compound & system & functional & remark & core-level C 1s binding-energy shift (relative to C bonded to H and 2 N in gaseous imidazole) [eV] \\
\hline
Si(100)-(2×1), with one OH and one H on each dimer, and every OH on the same side of the row & C atom (in a molecule with no bond to the surface; bonded to H and 2 N) of intact adsorbed imidazole, coverage 0.85 per nm² & PBEsol ΔSCF on r²SCAN+rVV10 geometries & not checked against measurements; the surface is metastable, as it has a lower form & -0.50 \\